First-principles data

Q: What does r2SCAN+U give for orthorhombic LiCuSbO4 in Imma, no. 74?
A: The field gradient Vzz (Li) is -0.053 ×10²¹ V/m², the field gradient's asymmetry (Li) is 0.49, the quadrupole coupling size (Li) is 0.051 MHz, the highest NQR line (Li) is 0.027 MHz, the field gradient Vzz (Cu) is -15.1 ×10²¹ V/m² and the field gradient's asymmetry (Cu) is 0.10.